* α-alumina [R-3c], Pd replacing Al, net spin 0 μB at charge +1 and 1 μB at charge 0: HSE06 hybrid DFT (remark: such values missed their lab check) emission FWHM at 0 K for electron capture in charge state +1 0.81 eV, emission linewidth at 0 K for hole capture by the 0 charge state 0.72 eV
* diamond cubic silicon, pair made of a substitutional B atom and a substitutional In atom, net spin 1 μB at charge -1 and 0 μB at charge -2: DD-r2SCAN (remark: the pair isn't bound at some charges; such values missed their lab check) emission FWHM at 0 K for electron capture in charge state -1 0.16 eV, emission linewidth at 0 K for hole capture by the -2 charge state 0.13 eV